Calculated properties

According to PBEsol ΔSCF on r²SCAN+rVV10 geometries, a Si atom (in H8NSi3; bonded to 3 H and N; Si-N 1.77 Å) of reacted trisilylamine (split into H8NSi3 (on O and Zn) and H (on Ga)) on InGaZnO₄ (amorphous, bare surface) (coverage 0.86 per nm²) (remark: its lab check passed, but had no case like this; one small patch, and a learned potential made the glass; other products may be lower) has a BE(Si 2p3/2) relative to E_vac of the surface prior to adsorption (single-line experimental calibration) of 107.44 eV.
At the PBEsol ΔSCF on r²SCAN+rVV10 geometries level, a surface O atom (bonded to H and Si, and to Ga of the adsorbate; donating an H bond to O; level with the adsorbate-free surface's top heavy atom) beside intact adsorbed GaMe3 on Si(100)-(2×1):H,OH with one of each on every dimer and all OH along the same edge of the row (coverage 0.85 per nm²) (remark: its lab check passed, but had no case like this) shows a BE(O 1s) relative to E_vac of the surface prior to adsorption (single-line experimental calibration) of 536.88 eV.